Computed values

| crystal | system | method | remark | mean energy of the second-lowest majority-spin Ce f level in the conduction band (above the valence band edge) [eV] | bottom of the second-lowest majority-spin Ce f level in the conduction band (above the valence band edge) [eV] | top of the second-lowest majority-spin Ce f level in the conduction band (above the valence band edge) [eV] | filling of the second-lowest majority-spin Ce f level in the conduction band [%] | share on Ce of the second-lowest majority-spin Ce f level in the conduction band [%] |
|---|---|---|---|---|---|---|---|---|
| Pmc21 MgZnO2 doped with 1.3×10^21 cm^-3 Ce on Zn sites (6.25% substitution) | ordered-alloy model without spin-orbit coupling, periodic arrangement of neutral dopant atoms, undoped bulk r2SCAN cell dimensions | DFT (r2SCAN) | not checked against measurements; dopant states pin the Fermi level, so the carrier count is an estimate | 4.83 | 4.29 | 5.33 | 0.0 | 88 |